Task: estimate the MACE-MPA-0 (machine-learned potential) result for MoFe2Rh (space group I4/mmm).
Answer: bulk elastic modulus 195 GPa

Q: What does RS-DDH give for GaAl2BP4 (space group Pmm2) (at 1.5 GPa)?
A: The computed energy gap is 1.56 eV.

Task: estimate the HISS result for NiAgIn4 (space group P4/mmm).
Answer: computed energy gap 0.00 eV

Q: What does DFT (PBEsol) give for Ti2TaAl5 (space group Pmmm) (remark: without LO-TO splitting)?
A: The highest optical phonon frequency at Γ is 359 cm⁻¹.

Task: estimate the DFT (PBEsol) result for Mg3PCl3 (space group Pm-3m).
Answer: lowest Γ-point phonon frequency excluding acoustic modes (imaginary reported as negative) 88.23 cm⁻¹, one-third of the trace of the high-frequency dielectric tensor 4.623, average lattice thermal conductivity at 300 K 3.758 W/mK, average lattice thermal conductivity of the isotopically pure crystal at 300 K 3.809 W/mK, directionally averaged long-wavelength refractive index 2.150 and birefringence (ne − no) 0.000

Q: What does HSEsol give for AgGaSn2 (space group P4/mmm) (remark: doubtful)?
A: The Fermi-surface average of vF is 10.07 10⁵ m/s.

Task: estimate the evGW@r2SCAN result for LiHfPtAl (space group F-43m) (lattice fixed to that of LiHfPtIn).
Answer: computed Eg^dir 2.353 eV

Q: What does r2SCAN meta-GGA give for PdNiGe (space group P4/nmm)?
A: The electron-phonon resistivity at 300 K is 11.7 micro-ohm cm.